First-principles data

[r²SCAN] Ag₃NbPdPt in Pm, monoclinic: K0 = 153 GPa
[HSE12] La2Rh2In in P4/mbm, (100) surface, 7.6 Å film: vacuum work function = 2.16 eV
[HSE] Ba₂BrP₇ in P2₁/m, monoclinic, As replacing P (As_P) (site 5 of 5), 1 in 28: substitution energy = 0.19 eV
[HSE] Mg3Zn3S5Se in Cm: formation energy = -1.25 eV per atom
[r²SCAN] MoNi₈ in I4/mmm, tetragonal, neutral vacant Ni site (Va_Ni) (next to 2 Mo and 10 Ni), 27-atom cell, Mo-rich: defect formation energy = 1.56 eV
[r²SCAN+SOC] Ag₈As₂Sb in C2/m, monoclinic: calculated bandgap = 0.00 eV
[r²SCAN+SOC] RuZr₄ in P1̄, triclinic: electronic density of states near the Fermi level (within about 0.4 eV) = 1.013 states/eV per atom
[GGA-PBEsol] O₃PtSr in Cmcm, orthorhombic, (110) surface, 9.2 Å film: calculated bandgap = 0.00 eV
[PBEsol+SOC] Al₅CoIr₄ in P4/mmm, tetragonal, (110) surface, 4.2 Å film: calculated bandgap = 0.00 eV
[r²SCAN] germanium ditelluride in C2/c, monoclinic (remark: doubtful: the gap is so narrow that the bands may be crossed or inverted): calculated Eg^dir = 0.352 eV
[r²SCAN+rVV10] Pt₂S₃Se₃Zr in P3m1, trigonal, As replacing Se (As_Se) (site 2 of 3), 1 in 12: substitution energy = 0.63 eV
[PET-MAD-S 1.6 (machine-learned potential)] Au₄Ga₂Y₃ in C2/m, monoclinic: formation energy = -0.89 eV per atom
[sX-LDA] barium yttrium oxide in Cmcm, orthorhombic, neutral vacant Y site (Va_Y), 28-atom cell: calculated HOMO-LUMO gap = 1.772 eV, net magnetic moment of the simulation cell (spin only) = 3 Bohr magnetons, maximum spin magnetic moment on a single atom = 0.836 Bohr magnetons
[GGA-PBEsol] Au₂Zn₃ in Fdd2, orthorhombic, (010) surface, 13.2 Å film: vacuum work function = 4.61 eV
[DFT-LDA] BCrMgY₂ in P4/mmm, tetragonal: electronic density of states near the Fermi level (within about 0.4 eV) = 0.941 states/eV per atom, spin polarisation in the vicinity of the Fermi level = -20.14 %, maximum spin magnetic moment on a single atom = 2.373 Bohr magnetons
[GGA-PBEsol] IrTiV₂ in P4₂/mmc, tetragonal, neutral vacant Ti site (Va_Ti), 32-atom cell, from the pure elements: defect formation energy = 2.38 eV
[optB88-vdW] CoSiV in P6₃mc, hexagonal, (112̄0) surface, 3.9 Å film: vacuum work function = 4.62 eV
[HSE] AgCa₂Pd₃ in R3̄m, rhombohedral: electronic density of states near the Fermi level (within about 0.4 eV) = 0.303 states/eV per atom
[HSE06+D3] ZrICl in C2/m, sheet, 2 layers: cleaving energy = 0.21 J/m²
[DFT-LDA] SO3 in P21/c: calculated largest eigenvalue gap in the neighborhood of the Fermi level = 5.319 eV, calculated HOMO-LUMO gap = 5.319 eV
[HISS+SOC] BiHfZr in Pnma, orthorhombic: calculated bandgap = 0.00 eV
[HSE] α-CaB2H8 in Fddd, neutral B vacancy, 44-atom cell, from the pure elements (remark: doubtful: it includes the strain energy of another functional's geometry): defect formation energy = 3.20 eV
[AM05] Y₂Zn₃Zr in P3̄m1, trigonal, (101̄0) surface, 4.2 Å film: calculated bandgap = 0.00 eV
[WC] Ti4RuPd in P4/mmm (remark: doubtful: it includes the strain energy of another functional's geometry): formation energy = -0.50 eV per atom